DFT results

optB88-vdW//rev-vdW-DF2 gives the step in which adsorbed AlH(CH3)2Cl and adsorbed NiCl react to give adsorbed AlH(CH3)Cl and adsorbed Ni(CH3)Cl on Al-terminated Ni2Al3(10-11) (remark: this method puts whole depositions too far uphill) a surface reaction energy ΔE, each adsorbate in its own cell of -0.14 eV. optB88-vdW//rev-vdW-DF2 gives CH3CH(CH3)NCHCH3* → CH3CH(CH3)NCCH3* + H*, Al/Cu-terminated η2-CuAl(001), axes b < c < a (remark: not checked against measurements) a surface reaction energy ΔE, each adsorbate in its own cell of 0.07 eV. rev-vdW-DF2 predicts that an ordered monolayer of the carboxylic acid C11H5F17O2 (R-COOH → RCOO* + ½ H2, R = 1H,1H,2H,2H-perfluorodecyl) on bare Ti(0001) substrate (2.25 molecules/nm², 1 per cell) (remark: this kind of calculation missed its lab check; r2SCAN+rVV10's magnetism here may be an artefact; such tilts were far too large; a carboxylate has bent over, and binds through its carbon too; without spin, though the layer may be magnetic) has a chain tilt angle from the surface normal of 60 °. r²SCAN+rVV10//rev-vdW-DF2 predicts that SiBr3CH3(a) → SiBr2CH3(a) + Br(a) on the Si-terminated (110) face of Mo5Si3 (remark: not checked against measurements; an adsorbed state has a lower form, perhaps behind a barrier) has a surface reaction energy ΔE, each adsorbate in its own cell of -1.62 eV. HSE06 predicts that an Al_Si center in 4H-silicon carbide (4H polytype, charge 0, spin 1/2, on the hexagonal site of Si, about C1 symmetry, nucleus: C with 4 Si at 1.89 to 1.90 Å, 6.25 Å from the atom with the most spin) (remark: the cell is far too small for this state; sensitive to the k-mesh; rough, as it's sensitive to the k-mesh) has a principal ¹³C hyperfine coupling constant of smallest magnitude of -1.80 MHz, a principal ¹³C hyperfine coupling constant of intermediate magnitude of -1.83 MHz, a largest-magnitude principal value of the ¹³C hyperfine tensor of 14.8 MHz and a core-polarization correction to the ¹³C Fermi-contact hyperfine coupling of -6.40 MHz. r²SCAN predicts that a substrate-free layer, 0.83 nm thick, parallel to the (100) plane of iridium monosilicide (IrSi) (Pnma) (slab of 9 atomic planes cleaved to leave Si 1.00 Å above the underlying Ir plane on each face, conduction along [010] at 300 K) (remark: not checked against measurements) has a CRTA conductivity divided by the bulk value at identical τ of 0.507. RPBE ΔSCF on r²SCAN+rVV10 geometries gives a surface Ti atom (bonded to H and 5 N; 0.1 Å above the adsorbate-free surface's top heavy atom) beside the adsorbed product of the step N2H4 → NHNH2* + H* (N2H4 dissociates at a bond to H) on bare, unpassivated (100) TiN (adsorbate coverage of 0.86 per nm²) (remark: its lab check passed, but had no case like this; the program warned about the relaxation's electronic state; its calibration, in a metal, may not carry over; the product may have lower forms) a Ti 2p3/2 binding energy (referenced to the Fermi level, calibrated to one measured line) of 454.96 eV. r²SCAN gives an O atom (bonded to 2 In, 1 Ga and 1 Zn; 3.18 Å from the defect) at an O vacancy holding two H (charge +2; as one H on metal and a hydroxyl; the missing O was bonded to 1 In and 2 Ga; nearest metals Ga at 1.9 Å, Ga at 2.2 Å, In at 2.8 Å, In at 3.4 Å and In at 3.5 Å) in amorphous 3:1:1 indium-gallium-zinc oxide (remark: not checked against measurements; a learned potential made the glass; without the cell's charged background, about 0.2 eV higher per unit of positive charge; with the core hole its sign may differ) an O 1s binding energy shift without final-state effects, relative to the O average in the defect-free film of -0.27 eV and an initial-state contribution to the O 1s binding energy shift, referenced to the same atom with no defect present of 0.06 eV.